Calculated properties

[RPBE//r2SCAN+rVV10] α-PdCl2(110), reaction Pd* + 2 Cl* + CO(g) → Pd vacancy + PdCl2(CO)(g) at a top Pd atom (originally bonded to 4 Cl), 1.55 nm² cell (remark: not checked against measurements): net reaction energy per atom removed = 0.81 eV
[PBEsol ΔSCF on r2SCAN+rVV10 geometries] bare (100) face of MgO, Si atom (bonded to N and 3 C) of intact adsorbed SiMe3(NMe2), coverage 0.71 per nm² (remark: not checked against measurements): Si 2p3/2 core-level shift relative to Si bonded to N and 3 C in gas-phase SiMe3(NMe2) = -0.17 eV
[r2SCAN+rVV10] a-Al2O3 (7.2 OH/nm²), reaction O-H* + SnCl4 → O-SnCl3* + HCl, 1.11 nm² cell (remark: this method missed its lab check on barriers; one patch of a glass that a learned potential made; other bonds change too; the products lie above the transition state; the slab has a lower form): reaction barrier from the adsorbed state = 0.53 eV, transition-state energy relative to the separated reactants = -1.07 eV
[HSE06-D3(BJ)//r2SCAN+rVV10] otherwise clean GaAs(001) with the β2(2×4) reconstruction, reaction H* + H* → H2(g) (recombinative desorption) at a threefold atom at the trench's edge and the dimer atom that it bears (Ga-H and As-H), 2.55 nm² cell (remark: not checked against measurements): reaction energy to the separated products = 0.38 eV, energy of reaction to the adsorbed products (desorption not included) = 0.27 eV, energy needed to release the adsorbed product into the gas phase = 0.11 eV
[HSE06 ΔSCF] a-Al2O3 on a-SiO2, Si atom (bonded to 3 O at 1.61 to 1.67 Å and 1 Si at 2.31 Å; 1.4 Å from the defect's centre; 0.8 Å into the amorphous SiO2 from the interface) at an O vacancy (charge 0; 1.7 Å into the amorphous SiO2 from the interface) in a stack (remark: atoms' shifts narrowly missed their lab check; one small model of the interface; the frozen core made Si's shifts 12% too large in test molecules): silicon 2p binding energy minus its average over the interior of the amorphous SiO2 lacking the defect = -1.05 eV
[DFT (PBEsol)] polar o-phase (Pca21) Hf0.5Zr0.5O2 containing uncompensated O vacancies at a site concentration of 1.56%, stress-free, one quasi-random Hf16Zr16O63 cell, uniform polarization reversal with oxygen crossing the cation planes, through Pbcm (remark: the same calculation in r2SCAN+rVV10 missed its lab check; real films switch at far lower fields): forward-switching intrinsic E_c, from the steepest gradient of the energy–polarization path = 15.3 MV/cm, backward-switching intrinsic E_c, from the steepest gradient of the energy–polarization path = 15.3 MV/cm
[rev-vdW-DF2] elementary step CH3CH(CH3)CH2CH(CH3)CH3* + * → CH3CH(CH3)CH2C(CH3)CH3* + H* on Ru(10-11) (remark: this method missed its lab check): activation energy (E_a) relative to the adsorbed reactant state = 0.68 eV, transition-state energy referenced to the vapor-phase reactant = -0.11 eV
[ωB97X-D3(BJ)] gaseous CO2⁻, doublet, anion of: carbon dioxide (remark: the ion is at best metastable): Hirshfeld charge q(C) = -0.14 e, Hirshfeld charge q(O) per atom = -0.43 e, Hirshfeld spin population on the C atom = 0.60, Hirshfeld spin density on each oxygen atom = 0.20
[ωB97M-V//PBE0-D3(BJ)] gas-phase reaction CoCl2(tmeda) → CoCl2 + tmeda, tmeda: tetramethylethylenediamine (remark: not checked against measurements; unsure, as CCSD(T) disagrees): bond dissociation enthalpy, ΔH_298 = 213.7 kJ mol⁻¹, reaction free energy at 298 K and 1 bar = 162 kJ mol⁻¹, reaction free energy at 500 K and 1 bar = 127 kJ mol⁻¹, reaction free energy at 700 K and 1 bar = 92 kJ mol⁻¹
[LAK + Landauer transport] Ta at the Σ3 (111)[1-10] symmetric tilt grain boundary (coherent twin) in fcc Cu, substituting for Cu, 6.02 solute atoms per nm² (remark: the same calculation in r2SCAN missed its lab check on pure metals' clean boundaries; the solute hardly binds there; the solute's site lies off the boundary plane; may not be converged): change in specific resistance relative to the clean grain boundary = 1.12 fΩ m², specific resistance (resistance × area) = 1.14 fΩ m², average reflection probability R = 56.1 %, Landauer conductance per unit area = 0.4904 ×10¹⁵ S/m²
[rev-vdW-DF2//r2SCAN+rVV10] amorphous SiO2 with 4.1 OH per nm², reaction O-H* + HfCpCl3 → O-HfCl3* + CpH (HfCpCl3 = trichloro(cyclopentadienyl)hafnium), 1.45 nm² cell (remark: not checked against measurements; includes a surface proton's move; one patch of a glass that a learned potential made; the reference surface relaxed to a lower form; the slab has a lower form): reaction energy to the adsorbed products, relative to the separated reactants = -1.01 eV, net reaction energy with reactants and products at infinite separation = -0.40 eV, energy cost of desorbing the volatile by-product = 0.61 eV
[harmonic transition-state theory on optB88-vdW//rev-vdW-DF2] acetylacetonate-loss step Al(C5H7O2)Cl2* → AlCl2* + C5H7O2* on CoAl(110) (mixed Al/Co termination), acac: acetylacetonate (remark: the same calculation in rev-vdW-DF2 missed its lab check on barriers): log10 of the forward rate constant in s⁻¹ at 200 °C = 4.3, log10 of the forward rate constant in s⁻¹ at 300 °C = 5.8, log10 of the forward rate constant in s⁻¹ at 400 °C = 6.9, log10(k_rev/s⁻¹) at 300 °C, per site at unit coverages = 11.3, log10 of the reactive sticking coefficient at 300 °C = 0.0
[ωB97M-V//ωB97X-D3(BJ)] Se(NH2)⁻ + NH2 dissociation channel of gas-phase Se(NH2)2⁻ (remark: not checked against measurements; the ion is at best metastable; a dipole-bound anion wouldn't show in this basis): D(0 K) = 0.69 eV
[DFT (r2SCAN)] a-InGaZnO (In:Ga:Zn = 5:1:6), O atom (neighbours Zn at 1.99 Å (which has 4 O), In at 2.09 Å (4 O), In at 2.19 Å (5 O), Zn at 2.24 Å (5 O); 2.83 Å from the defect) at an O vacancy (charge +1; the missing O was bonded to 2 In, 1 Ga and 1 Zn; nearest metals Ga at 1.8 Å, In at 2.0 Å, Zn at 2.4 Å, In at 2.7 Å and In at 3.6 Å) (remark: a learned potential made the glass; this form is never the stable one in HSE06): spin-up minus spin-down s-electron count in the atomic PAW sphere = 0.003 electrons, p-orbital spin population in the atom's PAW sphere = 0.053 electrons
[LAK on r2SCAN geometries] a-InGaZnO (In:Ga:Zn = 1:3:2), O atom (neighbours Zn at 1.94 Å (which has 4 O), In at 2.07 Å (5 O), Zn at 2.07 Å (5 O), In at 2.12 Å (5 O); 2.98 Å from the defect) at an O vacancy (charge +1; the missing O was bonded to 1 In and 2 Zn; nearest metals In at 2.0 Å, Zn at 2.0 Å, Zn at 2.5 Å, In at 3.4 Å and In at 3.4 Å) (remark: not checked against measurements; a learned potential made the glass; this form is never the stable one in HSE06): isotropic hyperfine interaction constant of the ¹⁷O nucleus = -54.4 MHz, ¹⁷O hyperfine coupling A_xx (smallest-magnitude principal value) = -44.3 MHz, principal value of A(¹⁷O) with the second-largest magnitude = -44.7 MHz, ¹⁷O hyperfine principal value (largest in magnitude) = -74.3 MHz
[PBE0-D3(BJ)] gas-phase reaction ZnMe(O2CH) → ZnHMe + CO2 (remark: not checked against measurements): one-step enthalpy of the transition state relative to the reactants at 298 K = 131.8 kJ mol⁻¹, one-step entropy change on activation at 298 K and 1 bar = 3 J/(mol K)